Calculated properties

LiPF₆ (lithium hexafluorophosphate) in R3̄, no. 148
functional: DFT (LDA)
reflectivity at 58.4 nm (TDDFT): 10.1 %
reflectivity at 30.4 nm (TDDFT): 1.42 %
TDDFT absorption depth at 58.4 nm: 6.8 nm
TDDFT absorption depth at 30.4 nm: 13.8 nm
attenuation length at λ = 30.4 nm normalized to its value at λ = 58.4 nm: 2.0

OsRhIr₆ intermetallic in Fm3̄m, no. 225
functional: DFT (LDA)
reflectivity at 58.4 nm (TDDFT): 31.1 %
reflectivity at 30.4 nm (TDDFT): 2.38 %
TDDFT absorption depth at 58.4 nm: 3.5 nm
TDDFT absorption depth at 30.4 nm: 13.8 nm

Mo2BC in Cmcm
functional: DFT-r2SCAN
reflectivity at 58.4 nm (TDDFT): 34.8 %
reflectivity at 30.4 nm (TDDFT): 2.22 %
TDDFT absorption depth at 58.4 nm: 5.4 nm
TDDFT absorption depth at 30.4 nm: 8.2 nm

Cs2SiCl6 in Fm-3m
functional: DFT (LDA)
reflectivity at 58.4 nm (TDDFT): 10.6 %
reflectivity at 30.4 nm (TDDFT): 0.36 %
TDDFT absorption depth at 58.4 nm: 11.4 nm
TDDFT absorption depth at 30.4 nm: 162.6 nm
attenuation length at λ = 30.4 nm normalized to its value at λ = 58.4 nm: 14.3

molybdenum cobalt boride MoCoB in Pnma, no. 62
functional: DFT-r2SCAN
reflectivity at 58.4 nm (TDDFT): 28.0 %
reflectivity at 30.4 nm (TDDFT): 2.15 %
TDDFT absorption depth at 58.4 nm: 5.9 nm
TDDFT absorption depth at 30.4 nm: 9.3 nm

W₂ReOs₄SiB₂ in P4/mbm, no. 127
functional: DFT-r2SCAN
reflectivity at 58.4 nm (TDDFT): 38.8 %
reflectivity at 30.4 nm (TDDFT): 0.71 %
TDDFT absorption depth at 58.4 nm: 4.7 nm
TDDFT absorption depth at 30.4 nm: 20.6 nm

Si35BC35N in P31m
functional: DFT-r2SCAN
reflectivity at 58.4 nm (TDDFT): 45.1 %
reflectivity at 30.4 nm (TDDFT): 0.82 %
TDDFT absorption depth at 58.4 nm: 9.5 nm
TDDFT absorption depth at 30.4 nm: 46.5 nm

LiAlS₂ (lithium aluminum disulfide) in I4̄2d, no. 122
functional: DFT (LDA)
reflectivity at 58.4 nm (TDDFT): 5.8 %
reflectivity at 30.4 nm (TDDFT): 0.15 %
TDDFT absorption depth at 58.4 nm: 26.6 nm
TDDFT absorption depth at 30.4 nm: 421.0 nm

K₇Li₄Ca₄Ag₄ intermetallic in I4/mmm, no. 139
functional: DFT-r2SCAN
reflectivity at 58.4 nm (TDDFT): 0.50 %
reflectivity at 30.4 nm (TDDFT): 0.36 %
TDDFT absorption depth at 58.4 nm: 37.7 nm
TDDFT absorption depth at 30.4 nm: 35.2 nm

SrMg2Cl6 in P-31m
functional: DFT (LDA)
reflectivity at 58.4 nm (TDDFT): 4.5 %
reflectivity at 30.4 nm (TDDFT): 0.36 %
TDDFT absorption depth at 58.4 nm: 14.2 nm
TDDFT absorption depth at 30.4 nm: 128.3 nm
attenuation length at λ = 30.4 nm normalized to its value at λ = 58.4 nm: 9.0

magnesium sulfide MgS₂ in Pnma, no. 62
functional: DFT-r2SCAN
reflectivity at 58.4 nm (TDDFT): 8.9 %
reflectivity at 30.4 nm (TDDFT): 0.18 %
TDDFT absorption depth at 58.4 nm: 22.3 nm
TDDFT absorption depth at 30.4 nm: 401.6 nm
attenuation length at λ = 30.4 nm normalized to its value at λ = 58.4 nm: 18.0

W₂ReB₂C₂ in P6₃mc, no. 186
functional: DFT-r2SCAN
reflectivity at 58.4 nm (TDDFT): 45.6 %
reflectivity at 30.4 nm (TDDFT): 0.62 %
TDDFT absorption depth at 58.4 nm: 4.9 nm
TDDFT absorption depth at 30.4 nm: 23.1 nm

molybdenum boride Mo₂B₇ in P3̄m1, no. 164
functional: DFT-r2SCAN
reflectivity at 58.4 nm (TDDFT): 40.0 %
reflectivity at 30.4 nm (TDDFT): 1.01 %
TDDFT absorption depth at 58.4 nm: 7.0 nm
TDDFT absorption depth at 30.4 nm: 15.4 nm

WRu2B5 in P-6m2
functional: DFT (LDA)
reflectivity at 58.4 nm (TDDFT): 41.1 %
reflectivity at 30.4 nm (TDDFT): 0.86 %
TDDFT absorption depth at 58.4 nm: 5.7 nm
TDDFT absorption depth at 30.4 nm: 24.3 nm

CrIrPtBe intermetallic in P4mm, no. 99
functional: DFT-r2SCAN
reflectivity at 58.4 nm (TDDFT): 25.6 %
reflectivity at 30.4 nm (TDDFT): 1.5 %
TDDFT absorption depth at 58.4 nm: 5.0 nm
TDDFT absorption depth at 30.4 nm: 15.5 nm

CoSCl₈ in I2₁2₁2₁, no. 24
functional: DFT-r2SCAN
reflectivity at 58.4 nm (TDDFT): 10.2 %
reflectivity at 30.4 nm (TDDFT): 0.34 %
TDDFT absorption depth at 58.4 nm: 9.6 nm
TDDFT absorption depth at 30.4 nm: 165.2 nm
attenuation length at λ = 30.4 nm normalized to its value at λ = 58.4 nm: 17.2